initially bare monoclinic HfO2(-111), after replacing 5.3 O per nm² by S, 1.31 nm² cell by HSE06//r2SCAN+rVV10 => shift of the vacuum level from the unmodified surface, relative to the potential deep in the slab 1.47 eV
H-terminated Si(111) surface, one H atop each top Si atom, after Br substitution of 7.8 H nm⁻², cell area 1.15 nm² by RPBE//r2SCAN+rVV10 (remark: r2SCAN+rVV10 missed its lab check on level shifts) => shift of the vacuum level from the unmodified surface, relative to the potential deep in the slab 0.65 eV
initially bare AlN(10-10) after substitution of 3.2 N per nm², each by 3 Cl, cell area 0.93 nm² by rev-vdW-DF2//r2SCAN+rVV10 => shift of the vacuum level from the unmodified surface, relative to the potential deep in the slab 1.68 eV
β-Si3N4(0001) terminated by 6.0 OH and 6.0 NH per nm², after substitution of 4.0 OH per nm² by Cl, cell area 1.50 nm² by rev-vdW-DF2//r2SCAN+rVV10 (remark: the starting surface has a lower form) => shift of the vacuum level from the unmodified surface, relative to the potential deep in the slab -0.18 eV
rearranged bare (010)-oriented beta-Ga2O3 surface that has adsorbed 2.9 × 10¹⁴ HCl molecules/cm², cell area 1.37 nm² by RPBE//r2SCAN+rVV10 => shift of the vacuum level from the unmodified surface, relative to the potential deep in the slab 0.05 eV
anatase-phase TiO2(101) slab, bare at the start, after O → 2 Br replacement at 0.9 O sites per nm², cell area 1.16 nm² by rev-vdW-DF2//r2SCAN+rVV10 => shift of the vacuum level from the unmodified surface, relative to the potential deep in the slab 0.42 eV
α-cristobalite SiO2(101) with 4.9 single silanols per nm², after replacing 4.9 OH per nm² by F, cell area 1.63 nm² by HSE06//r2SCAN+rVV10 => shift of the vacuum level from the unmodified surface, relative to the potential deep in the slab 1.11 eV
HF-covered hydroxylated α-Al2O3(0001) (bridging OH 15.3 nm⁻², HF 5.8 nm⁻²), cell area 1.37 nm² by r2SCAN+rVV10 (remark: a rebuilt layer, which a real surface needn't reach) => shift of the vacuum level from the unmodified surface, relative to the potential deep in the slab 1.42 eV
initially bare Si0.5Ge0.5(100), with buckled dimers (p(2×2)), after adsorbing 8.2 F per nm², cell area 1.23 nm² by rev-vdW-DF2//r2SCAN+rVV10 (remark: a rebuilt layer, which a real surface needn't reach; one random arrangement of the alloy; r2SCAN+rVV10 missed its lab check on level shifts) => shift of the vacuum level from the unmodified surface, relative to the potential deep in the slab 0.93 eV
initially clean monoclinic ZrO2(-111) with 10.5 HF per nm² adsorbed, cell area 1.33 nm² by HSE06//r2SCAN+rVV10 (remark: a rebuilt layer, which a real surface needn't reach) => shift of the vacuum level from the unmodified surface, relative to the potential deep in the slab 0.27 eV
initially bare MgO(100) after substitution of 11.4 O per nm², each by 2 F, cell area 1.41 nm² by RPBE//r2SCAN+rVV10 (remark: a rebuilt layer, which a real surface needn't reach; the slab may be too thin) => shift of the vacuum level from the unmodified surface, relative to the potential deep in the slab 1.02 eV
4H-SiC(0001), with one OH on each top Si atom, after replacing 3.1 OH per nm² by F, 0.98 nm² cell by RPBE//r2SCAN+rVV10 (remark: on the hexagonally stacked one of this polytype's two terraces; r2SCAN+rVV10 missed its lab check on level shifts; the starting surface has a lower form) => shift of the vacuum level from the unmodified surface, relative to the potential deep in the slab 0.48 eV
initially bare wurtzite ZnO(10-10), after adsorbing 0.7 HF per nm², 1.34 nm² cell by RPBE//r2SCAN+rVV10 => shift of the vacuum level from the unmodified surface, relative to the potential deep in the slab 0.05 eV
fluorinated cubic bixbyite In2O3(111) (initial bridging F density 3.4 nm⁻²) at an adsorbed HF coverage of 0.6 nm⁻², cell area 1.78 nm² by HSE06//r2SCAN+rVV10 => shift of the vacuum level from the unmodified surface, relative to the potential deep in the slab -0.16 eV